RuNi5Cr2 [Immm] by r2SCAN meta-GGA -> 450 nm reflectance 64 %, 550 nm reflectance 64 %, 633 nm reflectance 64 %, 650 nm reflectance 65 %
Al2V2Nb [C2/m] by r2SCAN meta-GGA -> average interband ε₂ between 800 and 2500 nm 45
Zn3RuMg2 [R-3m] by r2SCAN meta-GGA -> 450 nm reflectance 54 %, 550 nm reflectance 48 %, 633 nm reflectance 47 %, 650 nm reflectance 47 %
CaHfAsP [R3m] by r2SCAN meta-GGA -> occupied P 3p band centre relative to E_F -2.75 eV